Simulation summary

amorphous-SiO2/mostly crystalline HfO2 interface with an oxide layer of Li and Dy in a 75:25 ratio by r2SCAN with HSE06's opening (remark: a learned potential made the glass; 4f levels left out) → calculated slab bandgap 4.945 eV
amorphous SiO2/largely crystalline HfO2 with an oxide layer of 50% Al and 50% Ba by r2SCAN with HSE06's opening (remark: a learned potential made the glass) → calculated slab bandgap 4.825 eV
amorphous-SiO2/mostly crystalline HfO2 interface with an oxide layer of Po and Dy in a 75:25 ratio by r2SCAN with HSE06's opening (remark: a learned potential made the glass; 4f levels left out) → calculated slab bandgap 3.789 eV
amorphous-SiO2/mostly crystalline HfO2 interface with an oxide layer of Ba and B in a 75:25 ratio by r2SCAN with HSE06's opening (remark: a learned potential made the glass) → calculated slab bandgap 4.671 eV